Crystal  System  Functional  Remark  Result
(101) surface of α-cristobalite SiO2 with a single-silanol density of 4.9 nm⁻²  Al atom (in C2H6AlO3; bonded to 2 C, and to 2 O of the surface) of the adsorbed product of the step O-AlMe2* + O3 → O-AlMe(CH2-OOOH)* (earlier: AlMe3 monomer binds at O-H and loses Me as CH4), coverage 0.61 per nm²  HSE06 ΔSCF on r2SCAN+rVV10 geometries  its lab check passed, but had no case like this; its calibration, in a metal, may not carry over; the product may have lower forms  BE(Al 2p3/2) relative to E_vac of the surface prior to adsorption (single-line experimental calibration) 79.45 eV
clean Cu(111)  Al atom (bonded to 2 C and Cl, and to 3 Cu of the surface) of intact adsorbed AlMe2Cl, coverage 1.14 per nm²  PBEsol ΔSCF on r2SCAN+rVV10 geometries  its lab check passed, but had no case like this; its calibration, in a metal, may not carry over  EB(Al 2p3/2) (EF = 0, calibrated to one experimental line) 72.54 eV
amorphous Al2O3 bearing 7.2 fluorine atoms per square nanometer  surface Al atom (bonded to F and 4 O, and to Cl of the adsorbate; 1.7 Å below the adsorbate-free surface's top heavy atom) beside intact adsorbed AlCl3, coverage 0.90 per nm²  PBEsol ΔSCF on r2SCAN+rVV10 geometries  its lab check passed, but had no case like this; one small patch, and a learned potential made the glass; the surface is metastable, as it has a lower form; its calibration, in a metal, may not carry over; a bond of the surface opens  BE(Al 2p3/2) relative to E_vac of the surface prior to adsorption (single-line experimental calibration) 81.46 eV
gaseous aluminium trichloride dimer (Al2Cl6)  Al atom (bonded to 4 Cl; one of 2 alike), isolated molecule  r2SCAN ΔSCF on r2SCAN+rVV10 geometries  its lab check passed, but lacked some of these elements; its calibration, in a metal, may not carry over  Al 2p3/2 CEBE (vs. vacuum, calibrated to one measured line) 82.61 eV
bare RuAl(110)  surface Al atom (bonded to 6 Ru and 2 Al, and to N and Ta of the adsorbate; 0.2 Å above the adsorbate-free surface's top heavy atom) beside reacted Ta(NMe2)5 (split into C8H24N4Ta (on Al and Ru), C2H5N (on Al and Ru) and H (on Ru)), coverage 1.00 per nm²  r2SCAN ΔSCF on r2SCAN+rVV10 geometries  its lab check passed, but had no case like this; its calibration, in a metal, may not carry over; other products may be lower  EB(Al 2p3/2) (EF = 0, calibrated to one experimental line) 72.55 eV
clean Al(111)  surface Al atom (bonded to 6 Al, and to N of the adsorbate; 0.4 Å above the adsorbate-free surface's top heavy atom) beside intact adsorbed pyridine, coverage 0.91 per nm²  PBEsol ΔSCF on r2SCAN+rVV10 geometries  its lab check passed, but had no case like this  EB(Al 2p3/2) (EF = 0, calibrated to one experimental line) 73.08 eV; Al 2p3/2 chemical shift referenced to the substrate's own Al 2p3/2 line 0.44 eV
clean NiAl(110)  surface Al atom (bonded to 6 Ni and 4 Al, and to O of the adsorbate; level with the adsorbate-free surface's top heavy atom; one of 2 alike) beside intact adsorbed OH, coverage 1.08 per nm²  r2SCAN ΔSCF on r2SCAN+rVV10 geometries  its lab check passed, but had no case like this; its calibration, in a metal, may not carry over  EB(Al 2p3/2) (EF = 0, calibrated to one experimental line) 72.91 eV
clean Si(100)-p(2×2) with buckled dimers  Al atom (bonded to H and 2 C, and to 3 Si of the surface) of intact adsorbed AlHMe2, coverage 0.85 per nm²  r2SCAN ΔSCF on r2SCAN+rVV10 geometries  its lab check passed, but had no case like this; its calibration, in a metal, may not carry over; at best metastable, as a reacted form is lower; less sure, as electrons probably drifted into a level that the hole pulls down  BE(Al 2p3/2) relative to E_vac of the surface prior to adsorption (single-line experimental calibration) 79.70 eV